Computed values

Formula & Space group & Method & Computed energy gap [eV] \\
\hline
tetragonal KMgAs & P4/nmm, no. 129 & HSE06 & 1.96 \\